reaction Co(acac)2* → Co(acac)* + acac* on Co/Si-terminated CoSi2(110), acac: acetylacetonate
functional: optB88-vdW//rev-vdW-DF2
remark: the same calculation in rev-vdW-DF2 missed its lab check
barrier height from the adsorbed reactant to the transition state: 0.90 eV
transition-state level on the energy profile, with the gas-phase reactant as zero: -2.23 eV

the reaction Mo(N(CH3)2)4* → Mo(CH3NCH2)(N(CH3)2)3* + H* on Mo(321) precovered with 3.0 N(CH3)2 per nm², 1.67 nm² cell
functional: optB88-vdW//rev-vdW-DF2
remark: the same calculation in rev-vdW-DF2 missed its lab check on clean surfaces' barriers
barrier height from the adsorbed reactant to the transition state: 0.56 eV
transition-state level on the energy profile, with the gas-phase reactant as zero: -1.53 eV
change in transition-state energy from the clean surface, with both energies relative to the gas: 2.21 eV

reaction RuCp2* → Ru(Cp)* + (Cp)* on Ru(10-15) precovered with 11.8 H per nm², surface cell area 1.69 nm²
functional: r2SCAN+rVV10//rev-vdW-DF2
remark: the same calculation in rev-vdW-DF2 missed its lab check on clean surfaces' barriers; an adsorbate's ring lies on the surface, and has nearly left its metal
barrier height from the adsorbed reactant to the transition state: 0.15 eV

reaction Ti(C6H6)2* → Ti(cyclo[CCHCHCHCHCH])(C6H6)* + H* on Si-terminated C54-TiSi2(111) precovered with 3.9 N(CH3)2 per nm², surface cell area 1.82 nm²
functional: RPBE//rev-vdW-DF2
remark: the surface itself rearranges; the layer rearranges into a higher form than its reference, and a lower one may exist; the search may have missed a lower arrangement of the layer; the reactant is unbound in this method, so this means little
barrier height from the adsorbed reactant to the transition state: 3.56 eV